DFT results

At the GGA-PBEsol level, BaAgSn$_{3}$ (I4mm) shows a D$_{calc}$ of 7.13 g/cm³ and a total DOS at the Fermi energy of 0.26 per eV per atom. According to r2SCAN+rVV10, CaInBr3 (Cmcm) has a D$_{calc}$ of 4.13 g/cm³, a decomposition energy (negative if stable) of -3 meV/atom and an E$_{coh}$ of 3.54 eV per atom. At the r²SCAN level, Sc2W2AlC2N (P63/mmc) shows a D$_{calc}$ of 8.77 g/cm³, a decomposition energy (negative if stable) of 35 meV/atom, an E$_{coh}$ of 6.75 eV per atom and a total DOS at the Fermi energy of 0.33 per eV per atom. According to r²SCAN, CaMn2Pt3 (P6/mmm) has a D$_{calc}$ of 11.18 g/cm³, a decomposition energy (negative if stable) of 132 meV/atom, an E$_{coh}$ of 4.98 eV per atom and a total DOS at the Fermi energy of 0.61 per eV per atom. At the r2SCAN+rVV10 level, BiSbF$_{6}$ (R3) shows a D$_{calc}$ of 6.19 g/cm³, a decomposition energy (negative if stable) of 65 meV/atom and an E$_{coh}$ of 3.86 eV per atom. At the r²SCAN level, Ti$_{5}$C$_{2}$N$_{3}$ (R$\bar{3}$m) shows a D$_{calc}$ of 5.21 g/cm³, a decomposition energy (negative if stable) of 6 meV/atom, an E$_{coh}$ of 6.89 eV per atom and a total DOS at the Fermi energy of 0.34 per eV per atom. According to r2SCAN+rVV10, Th$_{2}$Sb$_{2}$AsS (Pmma) has a D$_{calc}$ of 8.77 g/cm³, a decomposition energy (negative if stable) of -12 meV/atom, an E$_{coh}$ of 5.48 eV per atom and a total DOS at the Fermi energy of 0.25 per eV per atom. At the GGA-PBEsol level, BaOs$_{2}$B$_{2}$ (I4/mmm) shows a D$_{calc}$ of 9.98 g/cm³ and a total DOS at the Fermi energy of 0.76 per eV per atom. At the r²SCAN level, HfAuAl (P-6m2) shows a D$_{calc}$ of 12.27 g/cm³, a decomposition energy (negative if stable) of 27 meV/atom, an E$_{coh}$ of 5.07 eV per atom and a total DOS at the Fermi energy of 0.24 per eV per atom. According to r²SCAN, NaPdP (P4/mmm) has a D$_{calc}$ of 4.61 g/cm³, an E$_{coh}$ of 3.23 eV per atom and a total DOS at the Fermi energy of 0.16 per eV per atom. At the r²SCAN level, RuLi₂F (R3̄m, #166) shows a D$_{calc}$ of 5.19 g/cm³, a decomposition energy (negative if stable) of 152 meV/atom and a total DOS at the Fermi energy of 0.30 per eV per atom. According to r2SCAN+rVV10, K$_{2}$ZnGeSe$_{4}$ (I$\bar{4}$) has a D$_{calc}$ of 3.95 g/cm³, a decomposition energy (negative if stable) of 15 meV/atom and an E$_{coh}$ of 3.25 eV per atom. According to r²SCAN, MgCoRh$_{2}$ (Fm$\bar{3}$m) has a D$_{calc}$ of 8.72 g/cm³, an E$_{coh}$ of 4.54 eV per atom and a total DOS at the Fermi energy of 0.949 per eV per atom. According to r²SCAN, LaYSn$_{6}$ (Fm$\bar{3}$m) has a D$_{calc}$ of 7.28 g/cm³, a decomposition energy (negative if stable) of 46 meV/atom, an E$_{coh}$ of 3.93 eV per atom and a total DOS at the Fermi energy of 0.68 per eV per atom. At the r2SCAN+rVV10 level, K$_{2}$Mo$_{3}$As$_{3}$ (P$\bar{6}$m2) shows a D$_{calc}$ of 5.04 g/cm³, a decomposition energy (negative if stable) of -3 meV/atom, an E$_{coh}$ of 4.05 eV per atom and a total DOS at the Fermi energy of 0.35 per eV per atom. According to r²SCAN, KSrF$_{3}$ (R3c) has a D$_{calc}$ of 3.14 g/cm³, a decomposition energy (negative if stable) of 68 meV/atom and an E$_{coh}$ of 4.70 eV per atom. At the r2SCAN+rVV10 level, Pb$_{2}$SiSe$_{4}$ (Pnma) shows a D$_{calc}$ of 6.47 g/cm³, a decomposition energy (negative if stable) of 61 meV/atom and an E$_{coh}$ of 3.67 eV per atom. According to r²SCAN, SnIF (Ama2) has a D$_{calc}$ of 4.83 g/cm³, a decomposition energy (negative if stable) of 45 meV/atom and an E$_{coh}$ of 3.23 eV per atom. At the r2SCAN+rVV10 level, K$_{2}$SbTe$_{3}$ (P4/nmm) shows a D$_{calc}$ of 4.35 g/cm³, a decomposition energy (negative if stable) of 193 meV/atom, an E$_{coh}$ of 2.59 eV per atom and a total DOS at the Fermi energy of 0.39 per eV per atom. According to r²SCAN, Li$_{7}$RuRh (P3m1) has a D$_{calc}$ of 3.32 g/cm³, an E$_{coh}$ of 2.35 eV per atom and a total DOS at the Fermi energy of 0.383 per eV per atom. At the r2SCAN+rVV10 level, KLiS (P4/nmm) shows a D$_{calc}$ of 2.04 g/cm³, a decomposition energy (negative if stable) of -51 meV/atom and an E$_{coh}$ of 3.32 eV per atom. At the r²SCAN level, Sc2InC (R-3m) shows a D$_{calc}$ of 4.86 g/cm³, an E$_{coh}$ of 5.20 eV per atom and a total DOS at the Fermi energy of 0.275 per eV per atom. According to r²SCAN, Li2CdGeO4 (I-42m) has a D$_{calc}$ of 4.79 g/cm³, a decomposition energy (negative if stable) of 12 meV/atom and an E$_{coh}$ of 4.36 eV per atom. At the r2SCAN+rVV10 level, KCu4P2 (P63/mmc) shows a D$_{calc}$ of 5.18 g/cm³, a decomposition energy (negative if stable) of -9 meV/atom, an E$_{coh}$ of 3.76 eV per atom and a total DOS at the Fermi energy of 0.23 per eV per atom. At the vdW-DF-cx level, LiAgS (Cmcm) shows a D$_{calc}$ of 4.43 g/cm³. According to r²SCAN, TlGaO$_{2}$ (R32) has a D$_{calc}$ of 8.13 g/cm³, a decomposition energy (negative if stable) of -17 meV/atom and an E$_{coh}$ of 4.22 eV per atom. At the r2SCAN+rVV10 level, Cs$_{2}$P$_{2}$Se$_{6}$ (Immm) shows a D$_{calc}$ of 4.13 g/cm³, a decomposition energy (negative if stable) of -5 meV/atom and an E$_{coh}$ of 3.16 eV per atom. At the r²SCAN level, AgHg(CO$_{3}$)F (P$\bar{6}$) shows a D$_{calc}$ of 6.54 g/cm³ and an E$_{coh}$ of 3.91 eV per atom. At the r²SCAN level, KCu4In4 (I4/m) shows a D$_{calc}$ of 6.03 g/cm³, a decomposition energy (negative if stable) of 168 meV/atom, an E$_{coh}$ of 2.86 eV per atom and a total DOS at the Fermi energy of 0.24 per eV per atom. At the r2SCAN+rVV10 level, vacancy-ordered double perovskite Cs2HfBr6 (Fm-3m) shows a D$_{calc}$ of 4.92 g/cm³, a decomposition energy (negative if stable) of -103 meV/atom and an E$_{coh}$ of 3.83 eV per atom. At the r²SCAN level, Y$_{5}$In$_{2}$As (Ama2) shows a D$_{calc}$ of 5.61 g/cm³, a decomposition energy (negative if stable) of 42 meV/atom, an E$_{coh}$ of 4.32 eV per atom and a total DOS at the Fermi energy of 0.47 per eV per atom. At the r²SCAN level, BaCoP (P2$_{1}$3) shows a D$_{calc}$ of 6.09 g/cm³, an E$_{coh}$ of 4.07 eV per atom and a total DOS at the Fermi energy of 0.42 per eV per atom.